At the r²SCAN+rVV10 level, TiCl4 adsorbed on aminated monoclinic HfO2 (001) with surface densities of 3.8 bridging NH2 and 3.8 bridging OH per nm² (0.95 intact molecules per nm²) (remark: the surface is metastable, as it has a lower form) shows an adsorbate charge state from Bader charge analysis (net charge, electron gain negative) of -0.20 e and a vacuum level shift upon adsorption of 1.08 eV.